Simulation summary

N on O's site near the interface of Al2O3 on GaN(0001), 4.6 Å into the amorphous Al2O3 from interface 2, the N face, (000-1), of GaN against Al2O3, at a site bonded to 3 Al, Fermi level at the VBM of GaN, against N2 molecules and O2 molecules by HSE06 (remark: one site in one model; not checked against measurements) → formation energy (charge +1) 4.08 eV, formation energy (charge 0) 5.04 eV, formation energy (charge -1) 6.75 eV
a (001) superlattice of rock-salt MgO and ZnO, 1 and 1 cation planes in turn, stress-free, space group P4/mmm, pseudocubic axes a ≤ b, single domain at 0 K and fixed strain by LDA (remark: not checked against measurements; r2SCAN+rVV10 misses the rise in permittivity seen in real (Be,Mg)O films) → permittivity between fields of ±1 MV/cm (normal to the layers) 14.8, polarization induced by 1 MV/cm (normal to the layers) 1.22 μC/cm², energy density stored at 1 MV/cm (normal to the layers) 0.61 J/cm³
Pt(111) (clean surface), Si atom (in Cl2Si; bonded to 2 Cl, and to 3 Pt of the surface) of reacted Si2Cl6 (split into Cl3Si (on Pt), Cl2Si (on Pt) and Cl (on Pt)), at a coverage of 0.94/nm² by r2SCAN on r2SCAN+rVV10 geometries (remark: other products may be lower) → Bader charge of Si (ground state) 2.38 e, Bader charge of Si (with the core hole, counting its charge) 1.30 e, adsorbate's gain of Bader electrons with the core hole (which overstates the charge transfer) 1.66
AlFI* → AlI* + F* on the Al-terminated Ni<sub>2</sub>Al<sub>3</sub>(10-11) surface by harmonic transition-state theory on RPBE//rev-vdW-DF2 → log10 of the forward rate constant in s⁻¹ (200 °C) 9.1, log10 of the forward rate constant in s⁻¹ (300 °C) 9.6, log10 of the forward rate constant in s⁻¹ (400 °C) 10.0, log10 of the backward rate constant in s⁻¹ (300 °C, per site at unit coverages) 6.1
MgZnSe2 [P-4m2], B on Se's site, an ordered alloy by HSE06 → emission width at 300 K (hole capture at charge -1) 0.42 eV
SiC [P63mc], Cr on Si's site at the C core of the Frank partial of vacancy type, 4H polytype, Burgers vector 1/4[0001], line along ⟨11-20⟩, fault plane (0001), lowest core structure found, one defect per 12.3 Å of line by HSE06 on r2SCAN geometries (remark: not checked against measurements) → most stable charge state (at the core, Fermi level at mid-gap) 0.00 e, most stable charge state (in the bulk, Fermi level at mid-gap) 0.00 e, transition level above the bulk valence band (0/-1, at the core) 1.70 eV, transition level above the bulk valence band (+1/0, in the bulk) 0.03 eV, transition level above the bulk valence band (0/-1, in the bulk) 2.38 eV, transition level above the bulk valence band (-1/-2, in the bulk) 3.01 eV
one adsorbed Nb atom on an Re(0001) substrate by transition-state theory on PBEsol with r2SCAN+rVV10's prefactor (remark: the same calculation in r2SCAN+rVV10 missed its lab check on barriers) → rate per path of hopping in the easiest direction (25 °C) 5.1e+08 s⁻¹, rate per path of hopping in the easiest direction (100 °C) 2.8e+09 s⁻¹, rate per path of hopping in the easiest direction (250 °C) 1.9e+10 s⁻¹, rate per path of hopping in the easiest direction (400 °C) 5.6e+10 s⁻¹
gaseous MoCl(PMe3)2, name: chlorobis(trimethylphosphine)molybdenum by binary-encounter-Bethe (BEB) theory on G0W0 levels//ωB97X-D3(BJ) (remark: not checked against measurements) → electron-impact ionization rate coefficient (Maxwellian electrons, kT = 2 eV) 4.1e-15 m³/s, electron-impact ionization rate coefficient (Maxwellian electrons, kT = 3 eV) 1.9e-14 m³/s, electron-impact ionization rate coefficient (Maxwellian electrons, kT = 5 eV) 8.3e-14 m³/s, electron-impact ionization rate coefficient (Maxwellian electrons, kT = 10 eV) 3.4e-13 m³/s
hydroxylated monoclinic ZrO<sub>2</sub>(001) with 7.5×10¹⁴ bridging OH/cm², after adsorbing 3.7×10¹⁴ HCl/cm², surface unit cell of 1.07 nm² by r2SCAN+rVV10 → mean Bader charge before the modification (surface O bonded to 1 H of the added atoms) -1.25 e, mean Bader charge after the modification (surface O bonded to 1 H of the added atoms) -1.28 e, mean length of the intact back bonds to Zr before the modification (surface O bonded to 1 H of the added atoms) 1.991 Å, mean length of the intact back bonds to Zr after the modification (surface O bonded to 1 H of the added atoms) 2.094 Å
a-In-Zn-O (cation ratio In:Zn = 1:2), Zn atom (bonded to 4 O at 1.95 to 1.99 Å) (the lower in coupling of 2 such), non-defective cell, melt-quench realization 7 by r2SCAN (remark: such values missed their lab check; a learned potential made the glass) → quadrupole coupling C_Q of ⁶⁷Zn -10.2 MHz, field-gradient asymmetry η 0.61
Ru(0001) with hcp-site O at one-quarter-monolayer coverage in a (2×2) arrangement, band of the Ru-O stretch of O bonded to four Ru (one mode per cell) at the reacting site after the step RuCp2 → Ru(C5H5)* + C5H5*, 1.0 nm² supercell by PBEsol (remark: the product may have lower forms) → mean length of the stretching bonds 2.039 Å
a-In-Ga-O (cation ratio In:Ga = 1:5), O atom (of a hydroxyl; neighbours Ga at 1.96 Å (which has 5 O), Ga at 2.20 Å (6 O), In at 2.34 Å (4 O); H at 0.970 Å; 0.97 Å from the defect) at interstitial H (charge -1; as a hydroxyl; nearest metals Ga at 2.3 Å, Ga at 2.7 Å, Ga at 2.7 Å, Ga at 2.7 Å and In at 2.8 Å) by LAK on r2SCAN geometries (remark: such values missed their lab check; a learned potential made the glass; metals trap two of the electrons, and in HSE06 such forms are almost never as stable as charge +1; includes a lasting rearrangement of the glass; the sign means little, as η is near 1) → quadrupole coupling C_Q of ¹⁷O -6.19 MHz, field-gradient asymmetry η 0.82
adsorbed Ir monomer on ML 1T-HfS<sub>2</sub> by HSE06+D3(BJ)//r2SCAN+rVV10 (remark: the same calculation in r2SCAN+rVV10 missed its lab check on metal adatoms) → adsorption energy from the free atom (negative if bound) -4.742 eV
a-In-Zn-O (cation ratio In:Zn = 1:3), Zn atom (bonded to 3 O; to 4 O without the defect; 1.48 Å from the defect) at an O vacancy with one H 3.9 Å away (charge -1; as H on metal; the missing O was bonded to 1 In and 3 Zn; the metals nearest to the vacant site are Zn at 1.5 Å, Zn at 1.7 Å, Zn at 1.8 Å, Zn at 2.6 Å and Zn at 2.9 Å) by r2SCAN (remark: such values missed their lab check; a learned potential made the glass; metals trap two of the electrons, and in HSE06 such forms are almost never as stable as charge +1) → quadrupole coupling C_Q of ⁶⁷Zn 14.1 MHz, field-gradient asymmetry η 0.89
Ga3AlP4 [P-43m], Cu on Al's site, an ordered alloy by r2SCAN (remark: this charge state isn't settled) → distance from the Cu atom to its nearest neighbour, P (charge 0) 2.26 Å, displacement of the Cu atom from the lattice site (charge 0) 0.08 Å
cleavage by HF with H<sub>3</sub>O⁺ of the Si-O bond in the phosphosilicate-glass model cluster SiF<sub>3</sub>-OPO(OH)<sub>2</sub>, in aqueous solution, 1 M pre-complexed etchant, +3 explicit H2O, associative route by PBE0-D3(BJ)/SMD//B3LYP-D4 (remark: this method missed its lab check) → Gibbs energy of the first intermediate relative to the separated reactants (adduct, 25 °C) -29.9 kJ/mol
the reaction H2O2* → 2 OH* on Ir(111) precovered with 7.8 Cl per nm², 1.03 nm² cell by RPBE//rev-vdW-DF2 (remark: the saddle has no imaginary mode on a rigid slab; the layer rearranges into a higher form than its reference, and a lower one may exist; the search may have missed a lower arrangement of the layer; the saddle is mainly another motion than the bond's breaking) → energy of the transition state less that on the clean surface, both relative to the gas 0.44 eV
the gas-phase reaction CHCCHCCO → CHCCHC + CO by a collision-limit estimate on CCSD(T)//PBE0-D3(BJ) with Lindemann falloff (remark: not checked against measurements; the program warned about an electronic state; a species has a lower, rearranged form; the products need a change of spin) → log10 of an upper bound on the rate constant in s⁻¹ (300 °C, in 100 Pa of N2) -16.0
zinc oxide (ZnO), Ir-for-Zn substitution, total magnetic moment 1 μB for q = +2 and 2 μB for q = +1 by r2SCAN (remark: from an extrapolated curve; such barriers missed their lab check, and real ones can be far lower) → classical capture barrier from the configuration-coordinate curves (electron capture at charge +2) 0.04 eV, Marcus capture barrier (electron capture at charge +2) 0.04 eV, Marcus capture barrier (hole capture at charge +1) 0.01 eV
HfSiO4 [I41/amd], La on Hf's site next to a vacancy of O, charge +2, spin 1/2, about C1 symmetry, nucleus: O with 1 Si at 1.60 Å, 1 Hf at 2.13 Å and 1 La at 2.43 Å, 2.41 Å from the atom with the most spin by PBEsol on HSE06 geometries (remark: the defect's images may have set the spin's place) → isotropic ¹⁷O hyperfine coupling a -3.04 MHz, axial ¹⁷O hyperfine coupling b (A∥ = a + 2b) -18.2 MHz, quadrupole coupling eQVzz/h of ¹⁷O 3.48 MHz, net spin on the atom (in its Voronoi cell) 0.110 electrons
vapor-phase ligand metathesis of Sn(C<sub>2</sub>H<sub>5</sub>)Cl<sub>3</sub> with Zn(C<sub>2</sub>H<sub>5</sub>)<sub>2</sub> giving Sn(C<sub>2</sub>H<sub>5</sub>)<sub>2</sub>Cl<sub>2</sub> and Zn(C<sub>2</sub>H<sub>5</sub>)Cl by ωB97M-V//ωB97X-D3(BJ) (remark: not checked against measurements) → activation enthalpy at 298 K (from separated reactants, singlet path) 20.0 kJ/mol
gas-phase electron-impact dissociative ionization of TiCl<sub>4</sub>·py to neutral TiCl<sub>3</sub>·py + Cl⁺, with 2 electrons outgoing, py: pyridine by ωB97M-V//ωB97X-D3(BJ) (remark: not checked against measurements) → thermochemical threshold energy at 0 K 15.79 eV
gaseous ZnMe2(SMe2), name: (dimethyl sulfide)dimethylzinc by binary-encounter-Bethe (BEB) theory on G0W0 levels//ωB97X-D3(BJ) (remark: this method missed its lab check) → peak total electron-impact ionization cross section 19.5 Å²
tantalum diboride (TaB<sub>2</sub>) [#191], Fe-for-Ta substitution by RPBE on r2SCAN geometries → magnetic moment of Fe 0 μB